Crystal & Symmetry & System & Functional & Energy difference ΔE with respect to the unstrained lattice [meV atom⁻¹] & Mean in-plane stress (negative in compression) [GPa] \\
\hline
GdMn2Si2 & I4/mmm & +1.6% biaxial strain in the (001) plane & SevenNet-l3i5 (machine-learned potential) & 5.377 & 3.331 \\